Computed values

At the HISS level, Fr2GeCl4 [I4/mmm] (remark: without LO-TO splitting) shows a highest-frequency Γ mode without LO–TO splitting of 188 cm⁻¹.
According to HSE06, MnRhPtAl [F-43m] (on the lattice of MnCoPtAl) (remark: without LO-TO splitting) has a highest-frequency Γ mode without LO–TO splitting of 300 cm⁻¹.
According to PBEsol, NiRh2Al3 [P-3m1] (remark: without LO-TO splitting) has a highest-frequency Γ mode without LO–TO splitting of 333 cm⁻¹.
According to PBEsol, AlCo2Ni [P4/mmm] (remark: without LO-TO splitting) has a highest-frequency Γ mode without LO–TO splitting of 357 cm⁻¹.
According to Hartree-Fock, AgNaCdSiS4 [I-4] (remark: without LO-TO splitting) has a highest-frequency Γ mode without LO–TO splitting of 540 cm⁻¹.
At the LDA level, SnTe2 (tin ditelluride) [P6_3/mmc] (on the lattice of TiTe2) (remark: without LO-TO splitting) shows a highest-frequency Γ mode without LO–TO splitting of 154 cm⁻¹.
According to r2SCAN, TaPt [P4/nmm] (+3% biaxial strain in the (100) plane) (remark: without LO-TO splitting) has a highest-frequency Γ mode without LO–TO splitting of 180 cm⁻¹.
According to PBEsol, V2TaSn [Cmcm] (on the lattice of Ti2TaSn) (remark: without LO-TO splitting) has a highest-frequency Γ mode without LO–TO splitting of 250 cm⁻¹.
According to r2SCAN, MgHgZn3S3Te2 [Cm] (remark: without LO-TO splitting) has a highest-frequency Γ mode without LO–TO splitting of 340 cm⁻¹.
According to SevenNet-0 (machine-learned potential), Zr3Ti3MgSe2 [P-62m] (remark: without LO-TO splitting) has a highest-frequency Γ mode without LO–TO splitting of 319 cm⁻¹.
According to MACE-MPA-0 (machine-learned potential), ScMn2Si2 [I4/mmm] (remark: without LO-TO splitting) has a highest-frequency Γ mode without LO–TO splitting of 413 cm⁻¹.
According to r2SCAN, ScInN2 [R3m] (-0.5% biaxial strain in the (0001) plane) (remark: without LO-TO splitting) has a highest-frequency Γ mode without LO–TO splitting of 598 cm⁻¹.
At the r2SCAN level, Ir2Cu5 [C2/m] (remark: without LO-TO splitting) shows a highest-frequency Γ mode without LO–TO splitting of 239 cm⁻¹.
According to MACE-MPA-0 (machine-learned potential), Sr2LuFeO6 [Fm-3m] (remark: not the ground state; without LO-TO splitting) has a highest-frequency Γ mode without LO–TO splitting of 625 cm⁻¹.
At the rVV10 level, ZrTiTe4 [C2/m] (at 1 GPa) (remark: without LO-TO splitting) shows a highest-frequency Γ mode without LO–TO splitting of 235 cm⁻¹.
At the r2SCAN level, MgBeZnSe3 [P3m1] (+1.2% shear strain between [1-100] and [0001]) (remark: without LO-TO splitting) shows a highest-frequency Γ mode without LO–TO splitting of 517 cm⁻¹.